4H-SiC (P6$_3$mc), W interstitial ($\mathrm{W_{i}}$), 4H polytype, charge +1, spin 1/2, about C3v symmetry, nucleus: Si with 4 C at 1.88 to 1.89 Å, 3.67 Å from the atom with the most spin, mean of 3 alike; HSE; net spin on the atom (in its Voronoi cell) 0.006 electrons; net s spin on the atom (in its PAW sphere) 0.002 electrons; net p spin on the atom (in its PAW sphere) 0.003 electrons
diamond cubic Si, Zn–C defect pair (ZnSi–CSi), charge 0, spin 1, about C3v symmetry, nucleus: Si with 4 Si at 2.35 to 2.37 Å, 3.86 Å from the atom with the most spin, mean of 6 alike; DD-PBE0 on HSE06 geometries; net spin on the atom (in its Voronoi cell) 0.034 electrons
m-HfO$_2$, S substitutional on O (SO), charge +3, spin 1/2, on the O site with 3 Hf at a mean 2.08 Å, about C1 symmetry, nucleus: Hf with 7 O at 2.02 to 2.24 Å and 1 S at 3.23 Å, 3.23 Å from the atom with the most spin; HSE (remark: this charge is never the stable one); net spin on the atom (in its Voronoi cell) 0.003 electrons; net p spin on the atom (in its PAW sphere) 0.001 electrons; net d spin on the atom (in its PAW sphere) 0.002 electrons